CH2CH2I/Ru(0001) with 2.5 acac nm⁻² preadsorbed, 1.59 nm² cell, acac: acetylacetonate by RPBE//rev-vdW-DF2 (remark: the same calculation in rev-vdW-DF2 missed its lab check on clean surfaces; an adsorbed state may be short-lived) => formation energy relative to CH4(g), HI(g) and H2(g) 2.58 eV
interstitial H atom in the vicinity of the a-HfO2/a-SiO2 interface, z = 0.1 Å into a-HfO2 (z = 0 at interface 1), nearest bonded atoms 1 O at q = +1 and 1 Si at q = -1, ε_F = ε_VBM of a-HfO2, μ set by molecular H2 by r2SCAN (remark: one site in one model; includes a wider rearrangement of the stack; not converged with the cell's size; not checked against measurements) => ΔE_f, charge state -1 3.44 eV
interstitial O in amorphous In-Zn oxide (In:Zn = 1:3), mean over 5 sites with 2 In + 2 Zn around the defect's anion, Fermi level at the conduction band minimum, against ½O2 by HSE06 (remark: a learned potential made the glass; not checked against measurements, and a related check on crystals missed) => ΔE_f (charge -2) -0.31 eV
CH2 on the (111) surface of rhodium precovered with 3.0 CH2CHCH2 species per nm², in-plane cell area 1.01 nm² by rev-vdW-DF2 (remark: this method missed its lab check on clean surfaces) => formation energy w.r.t. CH4(g) + H2(g) 0.80 eV, weakening of adsorption relative to the clean surface (positive if weaker) 0.14 eV
AlH(N(CH3)3) adsorbed on Al/Cu-terminated η2-CuAl(001) (axes b < c < a) by optB88-vdW//rev-vdW-DF2 (remark: the same calculation in rev-vdW-DF2 missed its lab check) => reaction energy to form it from solid aluminum and gaseous CH4, NH3 and H2 1.11 eV
CHC adsorbed on Al-terminated D023-ZrAl3(110) by optB88-vdW//rev-vdW-DF2 (remark: the same calculation in rev-vdW-DF2 missed its lab check) => formation energy w.r.t. CH4(g) + H2(g) 3.01 eV
HCO on the (321) surface of molybdenum precovered with 6.3 bromine atoms per nm², in-plane cell area 1.11 nm² by rev-vdW-DF2 (remark: this method missed its lab check on clean surfaces) => formation energy relative to CH4(g), H2O(g) and H2(g) 0.82 eV, weakening of adsorption relative to the clean surface (positive if weaker) 0.64 eV
CH3CNCH(CH2)CH2 on Al-terminated NiAl(100) by rev-vdW-DF2 (remark: this method missed its lab check) => formation energy relative to CH4(g), NH3(g) and H2(g) 3.03 eV
atomic O adsorbed on Ir(211) precovered with 1.8 CH2CHCH2 per nm², 1.09 nm² cell by rev-vdW-DF2 (remark: this method missed its lab check on clean surfaces) => formation energy w.r.t. H2O(g) + H2(g) -0.10 eV, weakening of adsorption relative to the clean surface (positive if weaker) 0.10 eV
Ni(CH3CH(CH2)CH3)Cl adsorbed on Al-terminated Ni2Al3(10-11) by optB88-vdW//rev-vdW-DF2 (remark: the same calculation in rev-vdW-DF2 missed its lab check) => reaction energy to form it from solid nickel and gaseous CH4, HCl and H2 -0.56 eV
RhSi [Pnma], neutral Rh vacancy, rich limits set by the pure elements or spontaneous vacancies, ignoring other compounds by r2SCAN (remark: not checked against measurements) => formation energy under Rh-rich conditions 2.96 eV, formation energy under Si-rich conditions 1.27 eV
F_i defect in amorphous In-Ga-Zn oxide, cation ratio In:Ga:Zn = 3:1:1, site where it relaxes to a fluoride ion in the -1 charge state, d(F–In) = 2.17, 2.29, 2.35 Å, E_F = E_C, μ_F = ½E(F2) by HSE06 (relaxed in HSE06) (remark: a learned potential made the glass; not checked against measurements; one site in one model) => ΔE_f (charge -1) -3.13 eV
H_i in the interfacial region of Al2O3 on Ge(001), 2.2 Å into the Ge from interface 2, the lower (001) face of Ge against Al2O3, bonded to 1 O at charge +1, bonded to 1 Ge at charge -1, Fermi level at the VBM of Ge, against H2 molecules by HSE06 (remark: one site in one model; its depth differs with its charge; not checked against measurements) => ΔE_f, charge state +1 -0.44 eV
C on Si's site near the interface of SiO2 on 4H-SiC(11-20), 2.3 Å into the 4H-SiC from interface 1, at a site bonded to 4 C, Fermi level at the VBM of 4H-SiC, against graphite and Si by r2SCAN (remark: one site in one model; not checked against measurements) => ΔE_f, charge state +1 4.14 eV, ΔE_f, charge state 0 3.63 eV
atomic Al adsorbed on Al/Rh-terminated RhAl(110) precovered with 5.9 P per nm², in-plane cell area 1.01 nm² by optB88-vdW//rev-vdW-DF2 (remark: the same calculation in rev-vdW-DF2 missed its lab check on clean surfaces; the surface itself rearranges) => ΔE_f (reference: Al(s)) -0.81 eV, weakening of adsorption relative to the clean surface (positive if weaker) -0.17 eV
Mo(NH3)P(PF3)* on the Mo/N-terminated β-Mo2N(001) surface by r²SCAN+rVV10//rev-vdW-DF2 (remark: the same calculation in rev-vdW-DF2 missed its lab check; some starts fell apart, so it may be short-lived) => formation energy E_f with respect to solid molybdenum and gaseous HF, PH3, NH3 and H2 -5.62 eV
N_Si close to the SiO2–Si(001) interface, 1.4 Å into the Si from interface 2, at a site bonded to 4 Si, Fermi level at the VBM of Si, against N2 molecules and Si by HISS (remark: one site in one model; not checked against measurements) => ΔE_f, charge state +1 0.53 eV, ΔE_f, charge state 0 0.79 eV, ΔE_f, charge state -1 2.05 eV
hydrogen atom on Ru/Si-terminated RuSi(110) with the CsCl structure, precovered with I at 5.1 per nm², in-plane cell area 0.97 nm² by rev-vdW-DF2 (remark: this method missed its lab check on clean surfaces; the layer rearranges into a higher form than its reference, and a lower one may exist) => reaction energy of formation from gaseous H2 0.08 eV, weakening of adsorption relative to the clean surface (positive if weaker) 0.30 eV
atomic Al adsorbed on Al-terminated RuAl(100) precovered with 14.9 Al per nm², in-plane cell area 1.07 nm² by optB88-vdW//rev-vdW-DF2 (remark: the same calculation in rev-vdW-DF2 missed its lab check on clean surfaces; the layer is metastable) => ΔE_f (reference: Al(s)) -0.10 eV, weakening of adsorption relative to the clean surface (positive if weaker) -0.78 eV
a Si vacancy near the interface of SiO2 on relaxed Si0.5Ge0.5(001), 0.8 Å into the Si0.5Ge0.5 from interface 2, at a site bonded to 1 Ge + 2 O + 1 Si, Fermi level at the VBM of Si0.5Ge0.5, against Si by HSE06 (remark: one site in one model; the defect moves or rebonds away from this site; not checked against measurements) => ΔE_f, charge state -1 2.98 eV, ΔE_f, charge state -2 3.61 eV
interstitial H atom in the vicinity of the a-Y2O3/a-SiO2 interface, depth of 1.3 Å in amorphous SiO2 from interface 1, 1 O neighbor(s) in charge state +1, 1 Si neighbor(s) in charge state -1, E_F = E_VBM of a-Y2O3, referenced to molecular H2 by r2SCAN (remark: one site in one model; includes a wider rearrangement of the stack; not converged with the cell's size; not checked against measurements) => ΔE_f, charge state -1 2.46 eV